DFT results

Compound; Symmetry; Case; measured; Functional; Result
Si5C3SnGe; No. 8; -; -; GFN1-xTB (tight binding); V/N 15.6 Å3/atom
monoclinic zinc tungsten oxide; -; -; formation enthalpy -1235 kJ/mol, or -2.134 eV/atom (298 K); vdW-DF-cx; formation energy -2.10 eV per atom
Pt3IrSi4; Cm; -; -; r2SCAN; V/N 14.8 Å3/atom
Hf2Nb2CN3; Pm; under -0.75% of biaxial strain in the (001) plane ({0001} on the underlying hexagonal axes); -; r2SCAN; electronic density of states near the Fermi level (within about 0.4 eV) 0.254 states/eV per atom